Simulation summary

- Ag5Cu3 (Amm2), -0.8% uniaxial strain along [010]: r2SCAN (remark: doubtful) energy relative to the unstrained cell 0.369 meV/atom
- CuRuW (I4mm), (110) in-plane biaxial strain of +1%: MACE-MPA-0 (machine-learned potential) energy relative to the unstrained cell 4.169 meV/atom, mean in-plane stress, positive in tension 4.725 GPa
- CuInSnTeSe3 (P1), +1.2% uniaxial strain along [010]: PET-OMat-S (machine-learned potential) energy relative to the unstrained cell 0.353 meV/atom, uniaxial stress, positive in tension 0.320 GPa
- InWOBr₄ (C2/m), (100) in-plane biaxial strain of -3%: rev-vdW-DF2 (remark: doubtful) energy relative to the unstrained cell 23.80 meV/atom